First-principles data

We ran SevenNet-l3i5 (machine-learned potential) on NbTi3O8 in No. 21 and found that its volume per atom is 12.2 A^3/atom.